* trigonal PuNiLaO6 in P-31c, #163: r²SCAN+U electron band mass 39.00 mₑ
* tetragonal FeSr3SbO7 in I4mm, #107: r²SCAN+U electron band mass 0.65 mₑ
* monoclinic HfAg2CsF8 in C2/m, #12: r²SCAN electron band mass 15.00 mₑ
* CdV2(P2O7)2 in P-1: r²SCAN+U electron band mass 28.00 mₑ
* trigonal MnAg2F8 in P-3m1, #164: r²SCAN+U electron band mass 1.10 mₑ
* trigonal FrUP2O8 in P-3m1, #164: r²SCAN+U electron band mass 4.00 mₑ
* monoclinic La2ONCl in C2/m, #12: r²SCAN electron band mass 1.60 mₑ
* monoclinic C6H6Br2O3 in C2/c, #15: r²SCAN+rVV10 electron band mass 3.70 mₑ
* Gd2OSe2 in Pnma: r²SCAN electron band mass 0.70 mₑ
* tetragonal MgK2F4 in I4/mmm, #139: r²SCAN electron band mass 0.58 mₑ
* monoclinic SrBa2Ge12O27 in C2, #5: r²SCAN electron band mass 0.39 mₑ
* tetragonal Os2BaRb2O7 in I4/mmm, #139: r²SCAN electron band mass 0.89 mₑ
* RaAc2MnS5 in I4/mcm: r²SCAN+rVV10 electron band mass 0.56 mₑ
* triclinic C10H8F2O2 in P-1, #2: r²SCAN+rVV10 electron band mass 10.00 mₑ
* rhombohedral AuCsCl2 in R-3m, #166: r²SCAN+rVV10 electron band mass 0.85 mₑ
* trigonal UInLiBr6 in P-31c, #163: r²SCAN+U electron band mass 16.00 mₑ
* monoclinic HgRb2TeS in P2_1/m, #11: r²SCAN+rVV10 electron band mass 0.26 mₑ
* orthorhombic C4H6CuO5 in Pmn2_1, #31: r²SCAN+rVV10 electron band mass 7.70 mₑ
* orthorhombic TaMgBaN3 in Cmcm, #63: r²SCAN electron band mass 0.47 mₑ
* monoclinic NaPbO5As in C2/c, #15: r²SCAN electron band mass 0.47 mₑ
* monoclinic ZrCu2Te3 in C2/m, #12: HSE06 with spin–orbit coupling electron band mass 0.62 mₑ
* monoclinic CaAgCsCl4 in P2_1/m, #11: r²SCAN+rVV10 electron band mass 0.49 mₑ
* trigonal Ni2CaRb3F9 in P-3m1, #164: r²SCAN+U electron band mass 24.00 mₑ
* orthorhombic K2Na2Sb2F10·3H2O in Cmcm, #63: r²SCAN electron band mass 1.40 mₑ
* monoclinic Np2KBr6 in C2/m, #12: r²SCAN+rVV10 electron band mass 19.00 mₑ
* cubic InNaCs2I6 in Fm-3m, #225: r²SCAN+rVV10 electron band mass 0.28 mₑ
* triclinic C10H8Cl2O4 in P-1, #2: r²SCAN+rVV10 electron band mass 12.00 mₑ
* orthorhombic Li2CsBS3 in Pnma, #62: r²SCAN electron band mass 1.30 mₑ
* monoclinic SnRbSbTe3 in P2_1/m, #11: r²SCAN+rVV10 electron band mass 0.39 mₑ
* monoclinic FeMg2Na3O6 in C2/m, #12: r²SCAN+U electron band mass 3.80 mₑ
* orthorhombic C4H4N6 in Fdd2, #43: r²SCAN+rVV10 electron band mass 6.00 mₑ
* monoclinic CaCF in C2/m, #12: r²SCAN electron band mass 0.93 mₑ